Calculated properties

Compound & Space group & Case & Functional & Remark & Substitution energy [eV] \\
\hline
HfTiNiSi₂ & No. 119 & Nb_Hf, 1 in 5 & r²SCAN & - & 0.8 \\
ScInAl₂N₄ & No. 25 & Pb_Al (site 1 of 2), 1 in 8 & LDA & doubtful: it includes the strain energy of another functional's geometry & 7.1 \\
HfWRuC & No. 187 & Mo_W, 1 in 8 & WC & - & 0.0 \\
Zr₄PN₂ & No. 63 & O_N, 1 in 8 & MS-PBEl & doubtful: it includes the strain energy of another functional's geometry & -1.4 \\